First-principles data

GFN1-xTB (tight binding) predicts that ZrSe3 in P21/m has a near-Fermi-level density of states (DOS, window half-width ≈ 0.4 eV) of 0.236 states/eV per atom. DFT (r2SCAN) predicts that Ta3Ni in Pm-3n, #223 has a near-Fermi-level density of states (DOS, window half-width ≈ 0.4 eV) of 0.981 states/eV per atom. DFT (PBEsol) predicts that Cd2ZnSSe2 (11-20) in P3m1, #156 (4.1 Å film) has a γ_surf of 0.31 J m-2. DFT (PBEsol) gives LaNiCuAl2 (100) in P4/nmm, #129 (6.3 Å film) a near-Fermi-level density of states (DOS, window half-width ≈ 0.2 eV) of 0.859 states/eV per atom. MGGAC gives a (101) surface slab of NbIr (about 9 Å thick, with Mn for the outermost Nb) a work function Φ of 4.46 eV. rev-vdW-DF2 gives InSb2Te3Se in Pm, #6 a calculated energy band gap of 0.00 eV. DFT (PBEsol) predicts that a neutral P-on-Cu antisite (site 2 of 2) in MgCu2P2O8 in P1 (26-atom cell, from the pure elements) has an energy of formation of -0.07 eV. optPBE-vdW gives the (101) surface of MoPt5Cu4 in P4/mmm (8.2 Å film) (remark: doubtful: it includes the strain energy of another functional's geometry) a γ_surf of 1.96 J m-2. MGGAC gives Sr2RhGa (11-20) in R3m, #160 (10.7 Å film) a near-Fermi-level density of states (DOS, window half-width ≈ 0.2 eV) of 0.672 states/eV per atom. r²SCAN+SOC predicts that neutral C at an interstitial site (C_i) in Ir7Zn in Fm-3m, #225 (32-atom cell) (remark: doubtful) has a near-Fermi-level density of states (DOS, window half-width ≈ 0.4 eV) of 0.743 states/eV per atom. DFT (r2SCAN) gives a neutral Pt vacancy defect (v_Pt) in Ti2RhPtCu2Al2 in P-4m2, #115 (32-atom cell) a mean outward relaxation of the nearest neighbours around the defect of -0.074 Å and a maximum displacement of a host atom from its unrelaxed position of 0.099 Å. DFT (PBEsol) gives Cd replacing Pd (Cd_Pd) (site 2 of 3) in vysotskite (palladium sulfide) in P42/m, #84 (1 in 16) a substitution energy of 0.29 eV.